Q: What does r2SCAN+rVV10 give for the reaction N-H* + Hf(NEtMe)4 → N-Hf(NEtMe)3* + HNEtMe (first ligand exchange) on α-cristobalite SiO2(101) with 4.9 NH2 per nm² (1.63 nm² cell) (remark: this method missed its lab check on barriers; the surface is metastable, as it has a lower form)?
A: The activation barrier relative to the adsorbed state is 0.57 eV, the apparent barrier referenced to separated reactants is -0.40 eV, the energy barrier of the reverse surface reaction, from adsorbed products is 0.56 eV and the Ea,overall incl. desorption (largest energy increase from any state to a later one) is 0.57 eV.

Task: estimate the r2SCAN+rVV10 result for the etch step F2(g) → F (on a further Si and a further Si) + F (on the site's own Si), with the surface's Si-Si parted (the first reaction of F2 near the Si-Si dimer bond of (*Ge)(*Si)(*SiH)SiH; Ge in place of one of the site's Si neighbours) on (2×1)-reconstructed Si(100) carrying one H on every dimer atom (cell area 1.18 nm²) (remark: this method missed its lab check on barriers; another bond may react more easily; no saddle was found).
Answer: activation barrier relative to the initial state 0.00 eV